Crystal  Space group  Case  Functional  Starting DFT (r2SCAN) gap for G0W0 [eV]
BaCoO6Te  P312  start: r²SCAN  DFT (r2SCAN)  0.90
In2O7V2  C2/m  start: r²SCAN  DFT (r2SCAN)  0.31